| Compound | Space group | Theory | Result |
|---|---|---|---|
| LiAlVF6 | P-31c | r2SCAN+U | Bader partial charge averaged over Li sites 0.94 e; Bader partial charge averaged over Al sites 2.63 e; Bader partial charge averaged over V sites 1.61 e; Bader partial charge averaged over F sites -0.86 e |
| CaPtIn5 | P4/mmm | DFT (r2SCAN) | Bader partial charge averaged over Ca sites 1.29 e; Bader partial charge averaged over Pt sites -1.34 e; Bader partial charge averaged over In sites 0.01 e |
| Zr2V3Ni | P63/mmc | DFT (r2SCAN) | Bader partial charge averaged over Zr sites 1.16 e; Bader partial charge averaged over V sites -0.22 e; Bader partial charge averaged over Ni sites -1.67 e |
| CdSe | Pm-3n | r2SCAN+rVV10 | Bader partial charge averaged over Cd sites 0.83 e; Bader partial charge averaged over Se sites -0.83 e |